DFT results

Task: estimate the LAK result for NbTiGe2Si2 (F222) (remark: doubtful: it includes the strain energy of another functional's geometry).
Answer: formation energy -0.31 eV per atom